Simulation summary

Within BEEF-vdW, Zn substituting for Pt (site 1 of 3) in La2Pt4CuSi3 [C222] (1 in 12) (remark: doubtful: it includes the strain energy of another functional's geometry) is found to have a substitution energy of 1.18 eV.

Within HSE03, the (11-20) facet of Mn3Co3Si2 [No. 160] (5.9 Å thick film) is found to have a calculated band gap of 0.00 eV.

A neutral Ni-on-As antisite in Rb2NiAs2 [Cmcm] (30-atom cell) was studied in r²SCAN (remark: doubtful), where its net spin moment of the cell equals 1 μB.

Within PET-OMat-S (machine-learned potential), Mg2CuInS4 [I-42m] is found to have a lowest optical phonon at the zone centre (negative if imaginary) of 79.52 cm⁻¹.

The (010) facet of BaAg5Ga2 [No. 71] (7.5 Å thick film) was studied in HSE, where its work function equals 3.50 eV.

TiMo5PtAl [Pmm2] was studied in MACE-MPA-0 (machine-learned potential), where its volume equals 15.7 Å³/atom.

Within HSE, Na_Zr in Hf3Zr3FeBi2 [No. 157] (site fraction 1/9) is found to have a density of states within about 0.4 eV of the Fermi level of 0.474 states/eV per atom.

Within r²SCAN, the (110) facet of barium holmium niobate (Ba2HoNbO6) [No. 225] (5.9 Å thick film) is found to have an ionization energy of 5.07 eV.

Within HSE, N_S (next to 1 Hf and 2 V) in a sheet of Hf2VS4Te2 (site fraction 1/12) (remark: doubtful: this k-mesh is coarse for a metal) is found to have a work function of 5.70 eV.

Within TPSS, F_i⁰ in Ge15C [No. 1] (32-atom simulation cell) is found to have a density of states within about 0.4 eV of the Fermi level of 0.144 states/eV per atom.

The (10-10) surface of Mn3Rh2Pt [P-3m1] (11.1 Å film) was studied in GGA-PBEsol, where its mean distance to the nearest neighbour equals 2.536 Å, its distance between the film's outermost nuclei equals 9.905 Å and its shortest distance between two atoms equals 2.390 Å.

Within HSE, TiMo2NbTe4Se4 [No. 6] is found to have a calculated band gap of 0.00 eV.

The (10-11) facet of Ta7Cr6 [No. 166] (8.4 Å thick film) was studied in N12, where its density of states within about 0.2 eV of the Fermi level equals 1.181 states/eV per atom.

Within GGA-PBEsol, Ru_Nb⁰ in Nb2RuIr9 [No. 123] (supercell size: 48 atoms, reference: pure elements) is found to have a formation energy of 2.57 eV.

Within mBEEF, Ta_Nb (next to 13 Nb and 1 Pd) in Nb2Pd [No. 129] (site fraction 1/16) (remark: doubtful: it includes the strain energy of another functional's geometry) is found to have a substitution energy of 0.00 eV.

Sb_Cu in T′-lanthanum cuprate (site fraction 1/5) was studied in r2SCAN+D3(BJ)-ATM, where its substitution energy equals -0.49 eV.

Within r²SCAN, Hg_i⁰ in MgHg6Te7 [No. 8] (supercell size: 42 atoms, reference: pure elements) is found to have a formation energy of 1.33 eV.

A (100) film of Tl2HSBr (about 12 Å thick (on the ordered crystal's own axes), with K for the outermost Tl) was studied in GGA-PBEsol, where its calculated smallest direct gap equals 2.132 eV.

The (101) facet of Pt4NiAg [No. 123] (10.7 Å thick film) was studied in r²SCAN, where its density of states within about 0.2 eV of the Fermi level equals 0.749 states/eV per atom, its spin polarisation near the Fermi level equals -14.65 % and its largest spin moment on one atom equals 1.246 μB.

Within PBEsol+DMFT, Sc substituting for Nb in Nb2CrFe3 [P63/mmc] (1 in 12) is found to have a largest lasting moment of a d shell in the paramagnet of 0.795 μB and a largest instantaneous moment of a d shell of 2.145 μB.

Within HSE, the (010) facet of ZrPtGe [No. 62] (7.9 Å thick film) is found to have a calculated band gap of 0.00 eV.

Within r²SCAN, MnFeCo2Ni4 [No. 99] is found to have a density of states within about 0.4 eV of the Fermi level of 0.713 states/eV per atom, a spin polarisation near the Fermi level of -54.53 % and a largest spin moment on one atom of 3.564 μB.

Within HISS, Mg_Se⁰ in a sheet of CaMgP2Se6 (30-atom simulation cell) (remark: doubtful) is found to have an ionization energy of 6.30 eV.

Within PET-MAD-S 1.6 (machine-learned potential), FrLiZnPo2 [No. 119] is found to have a formation energy of -0.81 eV/atom.